DFT results

rVV10 run on Cr2CSn (space group P63/mmc) finished: calculated energy band gap = 0.0 eV